Computed values

bismuth (Bi) (I4/mcm)
functional: r2SCAN+rVV10
ρ_calc: 10.85 g/cm³
energy above the lowest-energy combination of other phases: 116 meV/atom
E_coh per atom: 2.41 eV/atom
N(EF): 0.52 per eV per atom
measured: Bi (phase not stated): density 9.8 g/cm³ (solid phase); Bi (rhombohedral, R-3m): cohesive energy 2.18 eV per atom

Ca2Se4Ti (Pbam)
functional: DFT (r2SCAN)
ρ_calc: 4.26 g/cm³
energy above the lowest-energy combination of other phases: 107 meV/atom
E_coh per atom: 4.49 eV/atom

FeScAlCrTe6 (P-1)
functional: r2SCAN+rVV10
ρ_calc: 5.21 g/cm³
energy above the lowest-energy combination of other phases: 32 meV/atom
E_coh per atom: 3.77 eV/atom

Ca2O3Zr (R-3)
functional: DFT (r2SCAN)
ρ_calc: 4.44 g/cm³
energy above the lowest-energy combination of other phases: 103 meV/atom
E_coh per atom: 6.08 eV/atom

Re2CN3 (P21)
functional: DFT (r2SCAN)
ρ_calc: 12.87 g/cm³
E_coh per atom: 5.78 eV/atom
N(EF): 0.439 per eV per atom

GaO4Zr (P-1)
functional: DFT (r2SCAN)
ρ_calc: 5.38 g/cm³
energy above the lowest-energy combination of other phases: 96 meV/atom
E_coh per atom: 5.96 eV/atom

AuCaCo2Cu2Ge2O12 (Pnnn)
functional: DFT (r2SCAN)
ρ_calc: 7.17 g/cm³
energy above the lowest-energy combination of other phases: 71 meV/atom
E_coh per atom: 4.60 eV/atom

hexagonal Pd2Ge (P-62m)
functional: DFT (PBEsol)
ρ_calc: 10.75 g/cm³
energy above the lowest-energy combination of other phases: -67 meV/atom
N(EF): 0.22 per eV per atom
measured: density 10.69 g/cm³ (Fe2P type, X-ray density)

As5Ba2La2Nb (P21/m)
functional: DFT (r2SCAN)
ρ_calc: 5.44 g/cm³
energy above the lowest-energy combination of other phases: 40 meV/atom
E_coh per atom: 4.65 eV/atom

BeBi2Sn (I-42d)
functional: r2SCAN+rVV10
ρ_calc: 7.45 g/cm³
energy above the lowest-energy combination of other phases: 169 meV/atom
E_coh per atom: 2.94 eV/atom
N(EF): 0.01 per eV per atom

ZrTaV2Se6 (P3)
functional: r2SCAN+rVV10
ρ_calc: 6.72 g/cm³
E_coh per atom: 5.17 eV/atom
N(EF): 0.411 per eV per atom

HfVZn2 (R3m)
functional: DFT (r2SCAN)
ρ_calc: 9.58 g/cm³
energy above the lowest-energy combination of other phases: -3 meV/atom
E_coh per atom: 3.71 eV/atom
N(EF): 0.42 per eV per atom

Co2B2O3Se3 (P1)
functional: r2SCAN+rVV10
ρ_calc: 4.93 g/cm³
energy above the lowest-energy combination of other phases: 71 meV/atom
E_coh per atom: 5.32 eV/atom
N(EF): 0.20 per eV per atom

LaFe4Si2 (P42/mnm)
functional: DFT (r2SCAN)
ρ_calc: 6.44 g/cm³
energy above the lowest-energy combination of other phases: 132 meV/atom
E_coh per atom: 4.82 eV/atom
N(EF): 0.48 per eV per atom

Cs2Mn3S4 (Ibam)
functional: DFT (r2SCAN)
ρ_calc: 3.89 g/cm³
energy above the lowest-energy combination of other phases: -87 meV/atom
E_coh per atom: 3.87 eV/atom
measured: density 3.83 g/cm³ (orthorhombic, single crystal, pycnometry)

iron oxyhydroxide (FeO(OH)) (Cm)
functional: r2SCAN+U+rVV10
ρ_calc: 3.67 g/cm³
energy above the lowest-energy combination of other phases: 127 meV/atom
measured: FeO(OH) (goethite, Pnma): density 4.3 g/cm³ (specific gravity)